formula  symmetry  system  functional  remark  ΔE_sub [eV]
HfTa4C5  R-3m  Zr substituting for Hf, 1 in 4  PBEsol  -  0.14
3C-SiC  F-43m, cubic  antimony dopant on a silicon site, 1-in-16 replacement  r2SCAN  doubtful: it includes the strain energy of another functional's geometry  4.48
half-Heusler ScPtSb  F-43m  Zr substituting for Sc, 1 in 16  r2SCAN  -  1.32
intermetallic Au2CuSn3  P-3m1, trigonal  arsenic dopant on a tin site (site 1 of 3), 1-in-18 replacement  PBE  doubtful: it includes the strain energy of another functional's geometry  0.45
titanium aluminum nitride Ti2AlN  P6_3/mmc, hexagonal  indium dopant on an aluminum site, 1-in-8 replacement  PBE  -  0.53
niobium tungsten selenide NbWSe4  Pmma, orthorhombic  arsenic dopant on a selenium site (next to 1 Nb and 2 W), 1-in-16 replacement  vdW-DF2  doubtful: it includes the strain energy of another functional's geometry  1.46
ZnTiO2Cl2  -  bromine dopant on a chlorine site (next to 2 Ti) in a sheet, 1-in-8 replacement  MACE-MPA-0 (machine-learned potential)  -  0.44
intermetallic Pt3Al  P4/mbm, tetragonal  palladium dopant on a platinum site (site 1 of 3), 1-in-24 replacement  MACE-MPA-0 (machine-learned potential)  -  0.11
hcp Zn  P6_3/mmc, hexagonal  substitutional gallium impurity, 1-in-36 replacement  r2SCAN  doubtful  0.33
Sb2SeTe2  C2/m  Bi substituting for Te (6-fold site), 1 in 12  PBE+D3(BJ)  -  0.99
InGa3S4  P3m1  P substituting for S (site 2 of 4), 1 in 16  PET-OMat-S+D3(BJ) (machine-learned potential)  -  1.69
intermetallic Pt2CuAl2  P3m1, trigonal  ruthenium dopant on a platinum site (next to 5 Al, 3 Cu and 3 Pt), 1-in-12 replacement  PBEsol  doubtful  1.52
Sn3GeO8  Immm, orthorhombic  antimony dopant on a tin site (site 2 of 2), 1-in-6 replacement  SevenNet-0 (machine-learned potential)  -  1.17
Al2PSb  R3m, rhombohedral  tin dopant on an antimony site, 1-in-7 replacement  MACE-MPA-0 (machine-learned potential)  -  0.73
Sn2GeSeTe2  P3m1, trigonal  bismuth dopant on a tellurium site (6-fold site), 1-in-8 replacement  LDA  doubtful: it includes the strain energy of another functional's geometry  0.84
MgSiO3  Imm2, orthorhombic  aluminum dopant on a silicon site (site 1 of 2), 1-in-6 replacement  PBE  -  1.12
ZrTi2N3  I4/mmm  V substituting for Ti, 1 in 10  PBE  -  1.53
Th2N2Se  I4/mmm, tetragonal  bromine dopant on a selenium site, 1-in-5 replacement  r2SCAN  doubtful  1.21
Ge2Si  P3m1  Al substituting for Si (site 1 of 2), under +4.5% of biaxial strain in the (0001) plane ({111} on the underlying cubic axes), 1 in 8  PW91  doubtful: it includes the strain energy of another functional's geometry  0.13
Sn3S4Se2  P-3m1  Ga substituting for Sn (next to 6 S), 1 in 12  LDA  doubtful: it includes the strain energy of another functional's geometry  0.56
cubic SrF2  Fm-3m, cubic  indium dopant on a strontium site, 1-in-8 replacement  SevenNet-0+D3(BJ) (machine-learned potential)  -  5.55
silver copper sulfide AgCuS  Cmcm, orthorhombic  cadmium dopant on a copper site, 1-in-8 replacement  PBE  -  0.78
HfNbC2  Pmmm  Ti substituting for Hf, under +0.8% of biaxial strain in the (100) plane ({110} on the underlying cubic axes), 1 in 8  r2SCAN  doubtful: it includes the strain energy of another functional's geometry  0.44
cubic InP  F-43m, cubic  mercury dopant on an indium site, 1-in-16 replacement  PBE  doubtful  1.43
SnSiC2  P3m1  Sb substituting for Sn (site 1 of 3), 1 in 9  LDA  doubtful: it includes the strain energy of another functional's geometry  1.42
potassium aluminum fluoride KAlF4  I-4m2, tetragonal  lead dopant on a potassium site, 1-in-8 replacement  r2SCAN+rVV10  -  4.88
Al4PAs3  Pmm2, orthorhombic  sulfur dopant on a phosphorus site, doped at 1 in 4, biaxially strained by -2.4% in the (001) plane  MACE-MPA-0 (machine-learned potential)  -  -0.52
niobium silicide NbSi2  P3_112, trigonal  tantalum dopant on a niobium site, 1-in-9 replacement  PBE  -  0.25
Hf3TiC2N2  P4mm  F substituting for N (next to 2 Hf and 4 Ti), 1 in 8  r2SCAN+SOC  doubtful: it includes the strain energy of another functional's geometry  -0.89
TaMoS2Se2  P-6m2, hexagonal  phosphorus dopant on a sulfur site, 1-in-8 replacement  r2SCAN+D3(BJ)  -  2.22
gallium aluminum arsenide Ga4AlAs5  R3m, rhombohedral  silicon dopant on a gallium site (site 4 of 4), 1-in-16 replacement  PET-OMat-S (machine-learned potential)  -  0.92
indium aluminum antimonide InAlSb2  P3m1, trigonal  phosphorus dopant on an antimony site (site 3 of 6), 1-in-18 replacement  PBEsol  doubtful  -0.24